First-principles data

Crystal, Case, Theory, Remark, ¹⁷O quadrupolar coupling constant C_Q [MHz]
amorphous InGaZnO4 (cooled at 270 K/ps), "O atom (bonded to 3 In and 1 Zn; 3.39 Å from the defect) at interstitial H (charge -1; as a hydroxyl; nearest metals Ga at 2.5 Å, Zn at 2.6 Å, Zn at 2.7 Å, In at 2.7 Å and Zn at 2.8 Å)", LAK on r2SCAN geometries, "such values missed their lab check; a learned potential made the glass; it may ionize in a larger cell; metals trap two of the electrons, and in HSE06 such forms are almost never as stable as charge +1; includes a lasting rearrangement of the glass", 2.65